First-principles data

- NaErS$_{2}$ (No. 166): r2SCAN constant-volume specific heat (Cv, 298 K) 0.365 J/g·K
- SrCa$_{2}$Bi$_{2}$ (No. 164): r2SCAN+rVV10 constant-volume specific heat (Cv, 298 K) 0.207 J/g·K
- MgTa$_{2}$S$_{4}$ (No. 44): r2SCAN constant-volume specific heat (Cv, 298 K) 0.297 J/g·K
- SrRhF$_{6}$ (No. 2): r2SCAN constant-volume specific heat (Cv, 298 K) 0.544 J/g·K
- LiMn$_{3}$(HSeO$_{3}$)$_{6}$(SeO$_{3}$)$_{2}$ (No. 148): r2SCAN+U constant-volume specific heat (Cv, 298 K) 0.585 J/g·K
- K$_{2}$AuAsS$_{4}$ (No. 11): r2SCAN+rVV10 constant-volume specific heat (Cv, 298 K) 0.383 J/g·K
- CaAl2O(BO3)2 (R-3c): r2SCAN constant-volume specific heat (Cv, 298 K) 0.801 J/g·K
- Na4CuAuAs2 (C2/m): r2SCAN constant-volume specific heat (Cv, 298 K) 0.381 J/g·K